r²SCAN run on Co6RhPt (P-6m2, No. 187) finished: average interband contribution to Im(ε) in the 800–2500 nm range = 36
r²SCAN run on Sr4InSi3 (Pmm2) finished: average interband contribution to Im(ε) in the 800–2500 nm range = 8.7
r2SCAN+rVV10 run on Sn3Ge2Te6 (R-3m) finished: average interband contribution to Im(ε) in the 800–2500 nm range = 14
r2SCAN+rVV10 run on La2YFeBi (P4/mmm, No. 123) finished: average interband contribution to Im(ε) in the 800–2500 nm range = 15
r²SCAN run on YCuZnGe2 (I-4m2, No. 119) finished: average interband contribution to Im(ε) in the 800–2500 nm range = 25
r²SCAN run on SrAu10In2 (Fmmm, No. 69) finished: average interband contribution to Im(ε) in the 800–2500 nm range = 56
r²SCAN run on MgNb2Pd9 (P4/mmm, No. 123) finished: average interband contribution to Im(ε) in the 800–2500 nm range = 37
r²SCAN run on La2Pt4Ga5 (Fmmm, No. 69) finished: average interband contribution to Im(ε) in the 800–2500 nm range = 35
r²SCAN run on Ag2AuF (P4/mmm, No. 123) finished: average interband contribution to Im(ε) in the 800–2500 nm range = 7.2
r²SCAN run on HfNbSn4 (I4/mcm, No. 140) finished: average interband contribution to Im(ε) in the 800–2500 nm range = 33
r²SCAN run on TiNiPdPt (I-4m2, No. 119) finished: average interband contribution to Im(ε) in the 800–2500 nm range = 26
r²SCAN run on Pd2AuBi (P4/mmm, No. 123) finished: average interband contribution to Im(ε) in the 800–2500 nm range = 34